First-principles data

the aqueous cleavage of the Si-O bond of Si(CH3)2(OH)-OSiH3 (a cluster model of a low-k organosilicate) by HF, 3 further explicit waters, etchant at 1 mol/L, associative path by r2SCAN-D4/SMD//B3LYP-D4 (remark: this method missed its lab check; the change with temperature is unreliable) -> log₁₀(k_TST/s⁻¹) per bond (80 °C, [etchant] = 1 M) 0.5
water attack on SiF3-H with Si–H bond rupture in aqueous media, associative mechanism, in pure water, 3 extra water molecules treated explicitly by LC-ωPBE-D3(BJ)/SMD//B3LYP-D4 (remark: this method missed its lab check; the change with temperature is unreliable) -> decadic logarithm of the Eyring–Polanyi rate per bond in s⁻¹ at 80 °C in neat water 2.5, decadic logarithm of the Eyring–Polanyi rate per bond in s⁻¹ at 160 °C in neat water 3.0